Calculated properties

At the hybrid DFT (HSE06) level, K2RbBiF6 [R3] (+3% biaxial strain in the (11-20) plane) shows a theoretical E_gap of 6.26 eV.

According to hybrid DFT (HSE06), AgAsSc2Se2 [I-4m2] has a theoretical E_gap of 1.93 eV.

According to hybrid DFT (HSE06), Pb3Se2Te3Zn2 [R3m] (with the lattice vectors of Hg3Zn2Se2Te3) has a theoretical E_gap of 0.57 eV.

At the hybrid DFT (HSE06) level, SeSiY2 [R-3m] shows a theoretical E_gap of 0.00 eV.